First-principles data

optB88-vdW predicts that a neutral C vacancy (next to 6 Zr) in HfZrCTe (P-3m1) (32-atom cell, from the pure elements) (remark: doubtful: it includes the strain energy of another functional's geometry) has an E<sub>f</sub> of 3.3 eV.